Simulation summary

compound, symmetry, experimental value, functional, remark, computed Eg [eV]
gamma-MnS, -, -, WC, not the ground state, 0.00
Ne, "Im-3m, no. 229", "Ne (solid, Fm-3m): band gap 21.42 eV (exciton absorption spectrum)", TASK, -, 17.57
DyNiAl2, Cmcm, -, hybrid DFT (HSE06), -, 0.00
Li4Si2S5O, "Cm, no. 8", -, hybrid DFT (HSE06), -, 2.24